## bare Si(100) slab with buckled Si–Si dimers in p(2×2) periodicity, reaction BCl3 → BCl2* + Cl*, 10 Pa gas pressure, 1.18 nm² cell
transition-state theory on HSE06-D3(BJ)//r2SCAN+rVV10 results
remark: r2SCAN+rVV10 missed its lab check on sticking probabilities; no saddle was found; the product can fall back, so it assumes a further step that takes 1 s
log10 of the net rate per site in s⁻¹, ignoring competing reactions (150 °C): 4.4
log10 of the net rate per site in s⁻¹, ignoring competing reactions (250 °C): 4.3
log10 of the net rate per site in s⁻¹, ignoring competing reactions (350 °C): 4.3
log10 of the net rate per site in s⁻¹, ignoring competing reactions (450 °C): 4.0

## a-Si3N4 with 4.3 NH2/nm² and 4.3 NH/nm², reaction [C2H4S2]H* + HfCl4 → [C2H4S2]HfCl3* + HCl at a full inhibitor layer of 1,2-ethanedithiol (bound by ethanedithiol + NH2* → C2H5S2* + NH3; 3.4 per nm²), 10 Pa gas pressure, 1.16 nm² cell
transition-state theory on rev-vdW-DF2//r2SCAN+rVV10 results
remark: not checked against measurements; its edge-sharing tetrahedra may be unusually reactive; one patch of a glass that a learned potential made; the reference layer relaxed to a lower form; the slab has a lower form; with estimated vibrations
log10 of the net rate per site in s⁻¹, ignoring competing reactions (150 °C): -0.6
log10 of the net rate per site in s⁻¹, ignoring competing reactions (250 °C): -0.6
log10 of the net rate per site in s⁻¹, ignoring competing reactions (350 °C): -0.6

## amorphous SiO2 surface with an OH density of 4.1 nm⁻², reaction Si(nBu)(OH)3 → C4H11O3Si* + H* (by O-H scission, opening one of the surface's Si-O bonds; Si(nBu)(OH)3 = butyltrihydroxysilane), 10 Pa gas pressure, 1.45 nm² cell
transition-state theory on ωB97M-V//r2SCAN+rVV10 results
remark: r2SCAN+rVV10 missed its lab check on sticking probabilities; one patch of a glass that a learned potential made; the product can fall back, so it assumes a further step that takes 1 s; the slab has a lower form
log10 of the net rate per site in s⁻¹, ignoring competing reactions (150 °C): 1.9
log10 of the net rate per site in s⁻¹, ignoring competing reactions (250 °C): 0.2
log10 of the net rate per site in s⁻¹, ignoring competing reactions (350 °C): -2.4
log10 of the net rate per site in s⁻¹, ignoring competing reactions (450 °C): -4.2

## Cu2O(100) with 5.6 bridging OH per nm² (a model of copper's native oxide), carrying the product of O-H* + Ru(PhEt)(Et-chd) → O-Ru(PhEt)(Et-chd·H)*, reaction Ru(PhEt)(Et-chd·H)* + H2 → RuH(PhEt)* + Et-chd·H2, 10 Pa gas pressure, 1.43 nm² cell
transition-state theory on rev-vdW-DF2//r2SCAN+rVV10 results
remark: not checked against measurements; a lower path may exist; a spin crossing wasn't calculated; an unconfirmed saddle; its electronic state is in doubt; the path was followed in a higher electronic state; the saddle may be that of another motion; with estimated vibrations
log10 of the net rate per site in s⁻¹, ignoring competing reactions (150 °C): -8.1
log10 of the net rate per site in s⁻¹, ignoring competing reactions (250 °C): -5.8
log10 of the net rate per site in s⁻¹, ignoring competing reactions (350 °C): -4.2
log10 of the net rate per site in s⁻¹, ignoring competing reactions (450 °C): -3.1

## clean (0001) facet of Ru, reaction [C5H7O2]* + Ru(cymene)(chd) → [C5H7O2]Ru(cymene)* + chd (Ru(cymene)(chd) = (1,3-cyclohexadiene)(p-cymene)ruthenium) at a full inhibitor layer of acetylacetone (enol) (bound by Hacac → C5H7O2* + ½ H2; 2.5 per nm²), less one molecule per cell,, 10 Pa gas pressure, 1.57 nm² cell
transition-state theory on optB88-vdW//r2SCAN+rVV10 results
remark: not checked against measurements; a spectator ligand has slipped on or left its metal; from a constrained structure, not a true saddle; other bonds change too; the true top may be higher; with estimated vibrations
log10 of the net rate per site in s⁻¹, ignoring competing reactions (150 °C): -2.9
log10 of the net rate per site in s⁻¹, ignoring competing reactions (250 °C): -2.9
log10 of the net rate per site in s⁻¹, ignoring competing reactions (350 °C): -2.9

## bare Mo(110), reaction HfCl4 → HfCl3* + Cl* at a full inhibitor layer of (dimethylamino)trimethylsilane (bound by SiMe3(NMe2) → SiC5H14N* + ½ H2; 2.0 per nm²), less one molecule per cell,, 1.54 nm² cell, gas at 10 Pa
transition-state theory on rev-vdW-DF2//r2SCAN+rVV10 results
remark: not checked against measurements; the product can fall back, so it assumes a further step that takes 1 s; with estimated vibrations
log10 of the net rate per site in s⁻¹, ignoring competing reactions (150 °C): -0.4
log10 of the net rate per site in s⁻¹, ignoring competing reactions (250 °C): -0.3
log10 of the net rate per site in s⁻¹, ignoring competing reactions (350 °C): -0.2

## pristine (100) surface of TiN, reaction TiCl4 → TiCl3* + Cl* at a full inhibitor layer of acetic acid (bound by AcOH → C2H3O2* + ½ H2; 5.6 per nm²), less one molecule per cell,, 10 Pa gas pressure, 1.78 nm² cell
transition-state theory on rev-vdW-DF2//r2SCAN+rVV10 results
remark: not checked against measurements; from a constrained structure, not a true saddle; the product can fall back, so it assumes a further step that takes 1 s; with estimated vibrations
log10 of the net rate per site in s⁻¹, ignoring competing reactions (150 °C): -4.6
log10 of the net rate per site in s⁻¹, ignoring competing reactions (250 °C): -5.0
log10 of the net rate per site in s⁻¹, ignoring competing reactions (350 °C): -6.3

## amorphous MoO3 with 4.1 OH/nm² (model of the native oxide on Mo), reaction [C4H9S]* + MoO2Cl2 → Cl* + [C4H9S]MoO2Cl at a full inhibitor layer of butanethiol (bound by BuSH + OH* → C4H9S* + H2O; 4.1 per nm²), less one molecule per cell,, 10 Pa gas pressure, 1.46 nm² cell
transition-state theory on optB88-vdW//r2SCAN+rVV10 results
remark: not checked against measurements; from a constrained structure, not a true saddle; in the adsorbed product the ligand only bridges to the surface; its electronic state is in doubt; one patch of a glass that a learned potential made; with estimated vibrations
log10 of the net rate per site in s⁻¹, ignoring competing reactions (250 °C): -2.1
log10 of the net rate per site in s⁻¹, ignoring competing reactions (400 °C): -1.7
log10 of the net rate per site in s⁻¹, ignoring competing reactions (550 °C): -1.3

## pristine (110) surface of RuO2, reaction H2 → H* + H*, 10 Pa gas pressure, 1.18 nm² cell
transition-state theory on optB88-vdW//r2SCAN+rVV10 results
remark: r2SCAN+rVV10 missed its lab check on barriers; its electronic state is in doubt; r2SCAN+rVV10's magnetism here may be an artefact; the product can fall back, so it assumes a further step that takes 1 s
log10 of the net rate per site in s⁻¹, ignoring competing reactions (150 °C): -1.1
log10 of the net rate per site in s⁻¹, ignoring competing reactions (250 °C): -2.9
log10 of the net rate per site in s⁻¹, ignoring competing reactions (350 °C): -4.1
log10 of the net rate per site in s⁻¹, ignoring competing reactions (450 °C): -5.0

## clean (110) facet of W, reaction C5H14NSi* + H2O → SiMe3(NMe2) + OH* at a full inhibitor layer of (dimethylamino)trimethylsilane (bound by SiMe3(NMe2) → SiC5H14N* + ½ H2; 2.0 per nm²), 10 Pa gas pressure, 1.48 nm² cell
transition-state theory on optB88-vdW//r2SCAN+rVV10 results
remark: r2SCAN+rVV10 missed its lab check on layers' densities and losses; the loss may only thin the layer
log10 of the net rate per site in s⁻¹, ignoring competing reactions (150 °C): -1.6
log10 of the net rate per site in s⁻¹, ignoring competing reactions (250 °C): -1.1
log10 of the net rate per site in s⁻¹, ignoring competing reactions (350 °C): -0.8
log10 of the net rate per site in s⁻¹, ignoring competing reactions (450 °C): -0.6

## amorphous Al2O3 with 7.2 OH per nm², reaction O-[C3H9Si]* + AlMe3 → O-AlMe2* + [C3H9Si]Me (AlMe3 = trimethylaluminium) at a full inhibitor layer of (dimethylamino)trimethylsilane (bound by SiMe3(NMe2) + H* → SiC3H9* + C2H7N; 2.7 per nm²), less one molecule per cell,, 1.11 nm² cell, gas at 10 Pa
transition-state theory on r2SCAN+rVV10 results
remark: not checked against measurements; from a constrained structure, not a true saddle; one patch of a glass that a learned potential made; the slab has a lower form; with estimated vibrations
log10 of the net rate per site in s⁻¹, ignoring competing reactions (150 °C): -11.6
log10 of the net rate per site in s⁻¹, ignoring competing reactions (250 °C): -6.9
log10 of the net rate per site in s⁻¹, ignoring competing reactions (350 °C): -4.1

## amorphous TiO2 surface with an OH density of 4.1 nm⁻², reaction [C5H7O2]* + HfCl4 → Cl* + [C5H7O2]HfCl3* at a full inhibitor layer of acetylacetone (enol) (bound by Hacac + OH* → C5H7O2* + H2O; 2.0 per nm²), 10 Pa gas pressure, 1.46 nm² cell
transition-state theory on optB88-vdW//r2SCAN+rVV10 results
remark: not checked against measurements; a higher saddle may lie on the way; one patch of a glass that a learned potential made; the product can fall back, so it assumes a further step that takes 1 s; with estimated vibrations
log10 of the net rate per site in s⁻¹, ignoring competing reactions (150 °C): -10.0
log10 of the net rate per site in s⁻¹, ignoring competing reactions (250 °C): -8.1
log10 of the net rate per site in s⁻¹, ignoring competing reactions (350 °C): -6.8

## clean (111) facet of Cu, reaction PhSH → SH* + C6H5* (PhSH = benzenethiol), 10 Pa gas pressure, 0.88 nm² cell
transition-state theory on optB88-vdW//r2SCAN+rVV10 results
remark: r2SCAN+rVV10 missed its lab check on sticking probabilities; the product can fall back, so it assumes a further step that takes 1 s; with estimated vibrations
log10 of the net rate per site in s⁻¹, ignoring competing reactions (150 °C): -4.1
log10 of the net rate per site in s⁻¹, ignoring competing reactions (250 °C): -5.9
log10 of the net rate per site in s⁻¹, ignoring competing reactions (350 °C): -7.2
log10 of the net rate per site in s⁻¹, ignoring competing reactions (450 °C): -8.1

## bare Co(0001), reaction [C2H5O]* + Ru(EtCp)2 → EtCp* + [C2H5O]Ru(EtCp) (Ru(EtCp)2 = bis(ethylcyclopentadienyl)ruthenium) at a full inhibitor layer of ethanol (bound by EtOH → C2H5O* + ½ H2; 5.4 per nm²), less one molecule per cell,, 1.47 nm² cell, gas at 10 Pa
transition-state theory on optB88-vdW//r2SCAN+rVV10 results
remark: not checked against measurements; a lower path may exist; from a constrained structure, not a true saddle; the final products' energy is unknown; the reference layer relaxed to a lower form; with estimated vibrations
log10 of the net rate per site in s⁻¹, ignoring competing reactions (150 °C): -37.8
log10 of the net rate per site in s⁻¹, ignoring competing reactions (250 °C): -30.8
log10 of the net rate per site in s⁻¹, ignoring competing reactions (350 °C): -26.1

## amorphous HfO2 surface with an OH density of 6.7 nm⁻², reaction CH3O3S* + H2O → MeSO3H + OH* at a full inhibitor layer of methanesulfonic acid (bound by MeSO3H + OH* → CH3SO3* + H2O; 4.2 per nm²), 10 Pa gas pressure, 1.19 nm² cell
transition-state theory on optB88-vdW//r2SCAN+rVV10 results
remark: r2SCAN+rVV10 missed its lab check on layers' densities and losses; a higher saddle may lie on the way; an upper limit; one patch of a glass that a learned potential made; the loss may only thin the layer
log10 of the net rate per site in s⁻¹, ignoring competing reactions (150 °C): -17.9
log10 of the net rate per site in s⁻¹, ignoring competing reactions (250 °C): -14.3
log10 of the net rate per site in s⁻¹, ignoring competing reactions (350 °C): -11.8
log10 of the net rate per site in s⁻¹, ignoring competing reactions (450 °C): -10.0

## amorphous Ta2O5 surface with an OH density of 4.7 nm⁻², reaction O-H* + RuO4 → O-RuO3(OH)*, 10 Pa gas pressure, 1.27 nm² cell
transition-state theory on HSE06-D3(BJ)//r2SCAN+rVV10 results
remark: r2SCAN+rVV10 missed its lab check on sticking probabilities; a lower path may exist; one patch of a glass that a learned potential made; the product can fall back, so it assumes a further step that takes 1 s; the slab has a lower form
log10 of the net rate per site in s⁻¹, ignoring competing reactions (150 °C): -22.0
log10 of the net rate per site in s⁻¹, ignoring competing reactions (250 °C): -20.4
log10 of the net rate per site in s⁻¹, ignoring competing reactions (350 °C): -19.2
log10 of the net rate per site in s⁻¹, ignoring competing reactions (450 °C): -18.4